TiCr3FeTe6 (R3) | DFT-r2SCAN | self-consistent anisotropy field B_a at the r2SCAN level: 3.2 T | dimensionless magnetic hardness calculated self-consistently with r²SCAN: 2.14 | self-consistent r2SCAN energy-product limit: 25 kJ/m³ | magnetization μ_0M (r2SCAN): 0.35 T
Co4Fe4C (I4/mmm) | DFT-r2SCAN | self-consistent anisotropy field B_a at the r2SCAN level: 0.2 T | dimensionless magnetic hardness calculated self-consistently with r²SCAN: 0.19 | self-consistent r2SCAN energy-product limit: 262 kJ/m³ | magnetization μ_0M (r2SCAN): 2.20 T
OsNiCo18Y4 (Imm2) | DFT-r2SCAN | self-consistent anisotropy field B_a at the r2SCAN level: 4.3 T | dimensionless magnetic hardness calculated self-consistently with r²SCAN: 1.42 | self-consistent r2SCAN energy-product limit: 224 kJ/m³ | magnetization μ_0M (r2SCAN): 1.06 T
Al2CoMn5Ta4 (Amm2) | DFT-r2SCAN | self-consistent anisotropy field B_a at the r2SCAN level: 21.0 T | dimensionless magnetic hardness calculated self-consistently with r²SCAN: 7.04 | self-consistent r2SCAN energy-product limit: 9 kJ/m³ | magnetization μ_0M (r2SCAN): 0.21 T
CoFe5GeP2 (Pm) | DFT-r2SCAN | self-consistent anisotropy field B_a at the r2SCAN level: 1.2 T | dimensionless magnetic hardness calculated self-consistently with r²SCAN: 0.70 | self-consistent r2SCAN energy-product limit: 319 kJ/m³ | magnetization μ_0M (r2SCAN): 1.27 T
OsFe3Zr2 (P63/mmc) | DFT-r2SCAN | self-consistent anisotropy field B_a at the r2SCAN level: 4.3 T | dimensionless magnetic hardness calculated self-consistently with r²SCAN: 1.67 | self-consistent r2SCAN energy-product limit: 119 kJ/m³ | magnetization μ_0M (r2SCAN): 0.77 T
Fe2OsAl (Imma) | DFT-r2SCAN | self-consistent anisotropy field B_a at the r2SCAN level: 2.5 T | dimensionless magnetic hardness calculated self-consistently with r²SCAN: 0.98 | self-consistent r2SCAN energy-product limit: 351 kJ/m³ | magnetization μ_0M (r2SCAN): 1.33 T
SnFe6Ge (P4/mmm) | DFT-r2SCAN | self-consistent anisotropy field B_a at the r2SCAN level: 1.7 T | dimensionless magnetic hardness calculated self-consistently with r²SCAN: 0.70 | self-consistent r2SCAN energy-product limit: 600 kJ/m³ | magnetization μ_0M (r2SCAN): 1.74 T
Fe4MnB2P (I4/mcm) | DFT-r2SCAN | self-consistent anisotropy field B_a at the r2SCAN level: -0.3 T | dimensionless magnetic hardness calculated self-consistently with r²SCAN: 0.00 | self-consistent r2SCAN energy-product limit: 0 kJ/m³ | magnetization μ_0M (r2SCAN): 1.68 T
PtPdFe (P4mm) | DFT-r2SCAN | self-consistent anisotropy field B_a at the r2SCAN level: 7.7 T | dimensionless magnetic hardness calculated self-consistently with r²SCAN: 1.92 | self-consistent r2SCAN energy-product limit: 217 kJ/m³ | magnetization μ_0M (r2SCAN): 1.04 T
Pt7Pd6CoFe4 (Pmm2) | DFT-r2SCAN | self-consistent anisotropy field B_a at the r2SCAN level: 17.0 T | dimensionless magnetic hardness calculated self-consistently with r²SCAN: 3.08 | self-consistent r2SCAN energy-product limit: 159 kJ/m³ | magnetization μ_0M (r2SCAN): 0.89 T
W2Fe6C (Pmmm) | DFT-r2SCAN | self-consistent anisotropy field B_a at the r2SCAN level: 6.4 T | dimensionless magnetic hardness calculated self-consistently with r²SCAN: 1.44 | self-consistent r2SCAN energy-product limit: 471 kJ/m³ | magnetization μ_0M (r2SCAN): 1.54 T
Pt4CoFe2Mn (P4/mmm) | DFT-r2SCAN | self-consistent anisotropy field B_a at the r2SCAN level: -3.4 T | dimensionless magnetic hardness calculated self-consistently with r²SCAN: 0.00 | self-consistent r2SCAN energy-product limit: 0 kJ/m³ | magnetization μ_0M (r2SCAN): 0.58 T